Calculated properties

r2SCAN run on amorphous InGaZnO4 (cooled at 270 K/ps), O atom (bonded to 1 In and 2 Ga; to 1 In, 2 Ga and 1 Zn without the defect; 1.71 Å from the defect) at interstitial H (charge -1; as a hydroxyl; nearest metals Zn at 2.1 Å, Ga at 2.3 Å, Ga at 2.5 Å, In at 2.9 Å and In at 3.2 Å) (remark: such values missed their lab check; a learned potential made the glass; metals trap two of the electrons, and in HSE06 such forms are almost never as stable as charge +1; includes a lasting rearrangement of the glass; the sign means little, as η is near 1) finished: C_Q(¹⁷O) = -3.87 MHz, asymmetry η_Q of the quadrupole coupling tensor = 0.91